DFT results

formula	space group	case	functional	remark	result
C15b Laves phase SnCu4Mg	-	+2% biaxial strain in the (001) plane, other dimensions held	PET-OMAD-S (machine-learned potential)	without LO-TO splitting	highest-frequency Γ mode without LO–TO splitting 280 cm^-1
Ga4SiGeTe2	No. 82	-	LDA	-	cell volume per atom 25 Å3/atom
wurtzite cadmium selenide	No. 186	+2% biaxial strain in the (10-10) plane	r2SCAN	-	minimum optical phonon frequency ω_min at the Γ point (imaginary modes negative) 35.41 cm^-1
SiH3Cl (monochlorosilane)	No. 36	at 4 GPa	r²SCAN+D3(BJ)	-	minimum optical phonon frequency ω_min at the Γ point (imaginary modes negative) 72.20 cm^-1
TiCu3LiSe4	No. 215	-	PBEsol	-	electron band mass 1.33 m0
Ru4NbWTi2	No. 123	-	r2SCAN	-	electronic density of states near the Fermi level (within about 0.2 eV) 1.308 states/eV per atom
Mo5Sc	No. 65	-	PET-OMAD-S (machine-learned potential)	-	minimum optical phonon frequency ω_min at the Γ point (imaginary modes negative) 179.7 cm^-1
Ir3NaB	No. 191	-	r2SCAN	-	mass per unit volume 14.36 g/cm3; average nearest-neighbor distance ⟨d_NN⟩ 2.251 Å; a-axis lattice constant 5.484 Å; unit cell dimension c 5.419 Å; average of the 2 shortest interatomic distances from the Ir site 2.136 Å